Calculated properties

Calculations on an O atom (bonded to 1 H at 0.97 Å and 2 Hf at 2.15 to 2.26 Å; bonded to the added H; 4.7 Å into the amorphous HfO2 from the SiO2/HfO2 interface nearest the channel's lower face) at interstitial H (charge +1; 5.2 Å into the amorphous HfO2 from the SiO2/HfO2 interface nearest the channel's lower face) in a stack of film of HfO2 on SiO2-covered Si(110) with HSE06 ΔSCF (remark: atoms' shifts narrowly missed their lab check; one small model of the interface; includes a wider rearrangement of the stack) yield an E_B(O 1s, with defect) − E_B(O 1s, same atom without defect) of 1.33 eV.
With r2SCAN ΔSCF, we obtain for an O atom (neighbours Ga at 1.83 Å (which has 4 O), Ga at 1.89 Å (4 O), Ga at 1.94 Å (5 O)) in amorphous Ga2O3 (defect-free, quenched sample 6) (remark: not checked against measurements; a learned potential made the glass) an O 1s BE shift vs. mean O BE of the defect-free film of 0.44 eV.
With PBEsol ΔSCF on r2SCAN geometries, we obtain for Hf on Zr's site next to La on Zr's site in monoclinic ZrO2 (P21/c) (charge -1, atom: O with 2 Zr at 1.98 to 2.09 Å and 1 La at 2.26 Å, 2.3 Å from the defect) (remark: such values missed their lab check) an O 1s binding energy shift with respect to the corresponding site in the pristine bulk of -0.45 eV and a ΔE_B(O 1s) relative to the perfect-crystal O site average of -0.68 eV.
Calculations on an O atom (of a hydroxyl; neighbours Ga at 1.97 Å (which has 5 O), In at 2.22 Å (6 O), In at 2.47 Å (6 O); H at 0.975 Å; 0.97 Å from the defect) at interstitial H (charge +1; as a hydroxyl; nearest metals Ga at 2.4 Å, In at 2.6 Å, Ga at 2.7 Å, Ga at 2.7 Å and In at 3.2 Å) in amorphous In-Ga-Zn oxide (In:Ga:Zn = 3:2:1) with LAK ΔSCF on r2SCAN geometries (remark: a learned potential made the glass; without the cell's charged background, about 0.2 eV higher per unit of positive charge) yield an O 1s BE shift vs. mean O BE of the defect-free film of 1.65 eV.